Simulation summary

Si(100)-(2×1), with one F on each dimer atom, etch step (*Ge)2(*GeF)SiF + F2(g) → (*Ge)(*GeF)SiF2 + *GeF (F2 breaking the Si-Ge back bond; Ge in place of three of the site's Si neighbours), 1.18 nm² cell by r2SCAN+rVV10 -> dipole moment change Δμ<sub>z</sub> per cell (z pointing out of the surface, after minus before the step, any volatile product removed) -0.12 e Å
amorphous phase of In-Ga-Zn-O with 1:1:2 cation stoichiometry, In atom (neighbours O at 2.07, 2.12, 2.17, 2.20, 2.45 and 2.48 Å; nearest metal Ga at 3.09 Å; 4.79 Å from the defect) at an O vacancy holding one H (charge 0; as H on metal; the missing O was bonded to 2 In and 2 Zn; nearest metals In at 2.0 Å, Zn at 2.1 Å, In at 2.2 Å, Zn at 2.2 Å and Zn at 3.5 Å) by r2SCAN meta-GGA (remark: a learned potential made the glass; this form is never the stable one in HSE06) -> site-projected s spin magnetisation (PAW sphere) 0.002 electrons, n<sub>p</sub>↑ − n<sub>p</sub>↓ within the atomic PAW sphere 0.001 electrons, spin-up minus spin-down d occupation in the atom's PAW sphere 0.000 electrons
chd adsorbed on Ru(0001) precovered with 0.6 cymene per nm², 1.59 nm² cell, chd: 1,3-cyclohexadiene, cymene: p-cymene by rev-vdW-DF2 -> shortest C–Ru bond length between adsorbate and surface 2.16 Å, shortest H–Ru bond length between adsorbate and surface 1.90 Å, longest carbon-carbon bond length in the adsorbate 1.53 Å, r(C–H) within the adsorbate 1.15 Å
amorphous InGaZnO4 with 6.9 OH per nm², band of the rock of SiH2 bonded to two O (mixed with the skeletal bend at SiH2 bonded to two O; one mode per cell) at the reacting site after the step O-H* + O-SiH3* → (O)2SiH2* + H2 (earlier: SiH3(NiPr2) binds at O-H and loses NiPr2 as HNiPr2), 1.2 nm² cell by r2SCAN+rVV10 (remark: such values missed their lab check in r2SCAN+rVV10; one small patch, and a learned potential made the glass; the product may have lower forms) -> ν̃_harm 692 cm^-1
beta-Si3N4 (space group P63/m), Hf on Si's site next to P on Si's site, charge 0, spin 1/2, about C1 symmetry, nucleus: P with 4 N at 1.57 to 1.67 Å, part of the defect, 3.07 Å from the atom with the most spin by PBEsol on HSE06 geometries (remark: this charge is never the stable one; the isotropic part lacks core polarization; in a test radical the isotropic part was over 25% off the all-electron value) -> isotropic hfcc a(³¹P) 308 MHz, dipolar ³¹P hyperfine coupling T (A∥ = A<sub>iso</sub> + 2T) 11.6 MHz
Si<sub>0.5</sub>Ge<sub>0.5</sub>(100) p(2×2) buckled-dimer surface with 9.8 Br atoms nm⁻² adsorbed on the initially clean surface, reaction 1/2 Br2(g) → Br(surface), 1.23 nm² supercell by HSE06//r2SCAN+rVV10 (remark: r2SCAN+rVV10 missed its lab check on metals; a rebuilt layer, which a real surface needn't reach; one random arrangement of the alloy) -> mean reaction energy between zero coverage and this coverage -1.56 eV, avg. reaction energy, initial coverage 8.2 nm⁻², final coverage as stated -1.04 eV
reaction Al(CH3CH(CH2)CH3)2* + ZrCpCl3* → Al(CH3CH(CH2)CH3)2Cl* + ZrCpCl2* on Al-terminated D023-ZrAl3(110) by r2SCAN+rVV10//rev-vdW-DF2 (remark: the same calculation in rev-vdW-DF2 missed its lab check; only an estimate, as no saddle converged) -> activation energy relative to the separately adsorbed reactants 0.33 eV
a-Ga-Zn-O (cation ratio Ga:Zn = 1:2), Zn atom (bonded to 4 O; 3.30 Å from the defect) at an O vacancy holding one H (charge +1; as H on metal; the missing O was bonded to 2 Ga and 1 Zn; nearest metals Ga at 2.1 Å, Zn at 2.3 Å, Ga at 2.4 Å, Ga at 3.0 Å and Zn at 3.2 Å) by LAK on r2SCAN geometries (remark: such values missed their lab check; a learned potential made the glass; includes a lasting rearrangement of the glass; the sign means little, as η is near 1) -> C_Q(⁶⁷Zn) 18.2 MHz
(110) face of bare tantalum, ordered monolayer of the phosphonic acid C8H19O3P (R-PO(OH)2 → RPO3* + H2, R = octyl), coverage 3.72 molecules nm⁻², 2 per surface cell by rev-vdW-DF2 (remark: this kind of calculation missed its lab check; such changes were mostly too negative) -> work function difference (coated minus uncoated) -2.37 eV
clean (111) surface of rhodium, band of the symmetric Rh-Si stretch of Si bonded to three Rh (one mode per cell) at the reacting site after the step SiH3* → SiH2* + H* (earlier: SiH4 dissociates at its bond to H), 1.0 nm² surface cell by rev-vdW-DF2 (remark: such values missed their lab check in r2SCAN+rVV10; two H had left the Si atom beforehand, which the equation doesn't show; the product may have lower forms) -> ν̃_harm 375 cm^-1
atomic Cl adsorbed on Al/Rh-terminated RhAl(110) precovered with 5.9 Cl per nm², 1.01 nm² cell by rev-vdW-DF2 -> sum of net atomic Bader charges over the adsorbate -0.62 e, change in work function due to adsorption 0.02 eV, harmonic ν<sub>max</sub> of the adsorbate 232 cm^-1
germanium, N<sub>Ge</sub>–V<sub>Ge</sub> complex, at the measured lattice, charge -2, spin 1/2, about Cs symmetry, nucleus: Ge with 4 Ge at 2.45 to 2.49 Å, 4.33 Å from the atom with the most spin, mean of 2 alike by HSE06 hybrid DFT (remark: probably depends on the cell's size; sensitive to the k-mesh; the isotropic part lacks core polarization) -> smallest-magnitude principal value of the ⁷³Ge hyperfine tensor -8.20 MHz, ⁷³Ge A-tensor principal component (second largest in magnitude) -8.54 MHz, largest-magnitude principal value of the ⁷³Ge hyperfine tensor -14.7 MHz
the aqueous cleavage of the Ge-Ge bond of Ge(OH)F2-GeH3 (a cluster model of germanium) by water, 3 further explicit waters, in pure water, associative path by PBE0-D3(BJ)/SMD//B3LYP-D4 (remark: this method missed its lab check; the change with temperature is unreliable; ωB97M-V's barriers for Ge and SiGe are far above those from measured etch rates) -> base-10 logarithm of the per-bond Eyring rate (s⁻¹) in neat water at 80 °C -13.7, base-10 logarithm of the per-bond Eyring rate (s⁻¹) in neat water at 160 °C -10.4
amorphous HfO<sub>2</sub> with 6.7 OH groups/nm², surface O atom (bonded to H and Hf, and to Al of the adsorbate; donating an H bond to O; 0.2 Å below the adsorbate-free surface's top heavy atom) beside the adsorbed product of the step O-AlMe2* + H2O → O-AlMe(OH)* + CH4 (earlier: AlMe3 monomer binds at O-H and loses Me as CH4), surface coverage 0.84 nm⁻² by r2SCAN+rVV10 (remark: one small patch, and a learned potential made the glass; the product may have lower forms) -> r(O-H) 0.99 Å, r(O-Hf) 2.16 Å, r(O_surf–Al_ads) 1.82 Å, H···acceptor distance of the hydrogen bond donated to O 1.70 Å
α-Al<sub>2</sub>O<sub>3</sub>(0001) bearing 15.3 bridging OH per nm² (hydroxylated), reaction O-H* + Ti(OEt)4 → O-Ti(OEt)3* + EtOH (first ligand exchange), cell area 1.37 nm² by RPBE//r2SCAN+rVV10 (remark: not checked against measurements) -> energy change on reactant adsorption (adsorbed minus separated) 0.48 eV, reaction energy with reactants and products at infinite separation 0.45 eV, overall reaction energy at the most favourable site found (isolated reactants → isolated products) 0.39 eV, reaction energy from isolated reactants to adsorbed products (before desorption) 0.69 eV, energy required to desorb the gaseous product -0.24 eV
Si<sub>2</sub>H<sub>6</sub> adsorbed on the F-precovered (14.5 nm⁻²), Si-terminated (112) surface of tetragonal MoSi<sub>2</sub>, supercell area of 1.24 nm² by RPBE//rev-vdW-DF2 (remark: the same calculation in rev-vdW-DF2 missed its lab check on clean surfaces; the surface itself rearranges; the layer rearranges into a lower form than its reference; may include a further rebuilding of the surface) -> adsorption energy, with more negative values meaning stronger binding 0.22 eV, change in E<sub>ads</sub> with respect to the pristine surface (positive = less strongly bound) 0.02 eV